DFT results

* SeSnTe₂ in Cmcm: r2SCAN+rVV10 5s-projected electron count per Sn site in the occupied bands 1.8, mean energy of the filled tin 5s states measured from the Fermi level -6.00 eV, 5p-projected electron count per Sn site in the occupied bands 1.8, 5s-projected electron count per Te site in the occupied bands 1.9, mean energy of the filled tellurium 5s states measured from the Fermi level -11.39 eV, 5p-projected electron count per Te site in the occupied bands 4.0